Calculated properties

BeCd<sub>2</sub>O<sub>3</sub> [Cmc2<sub>1</sub>], (1 1 0) slab, 15.0 Å film by r²SCAN+D3(BJ)-ATM -> ionization potential 5.55 eV
Rb<sub>2</sub>TcCl<sub>2</sub>I<sub>4</sub> [C2/m], (1 1 0) slab, 18.3 Å film by DFT-r2SCAN -> mean distance to the nearest neighbour 2.758 Å, distance between the film's outermost nuclei 16.14 Å, shortest distance between two atoms 2.341 Å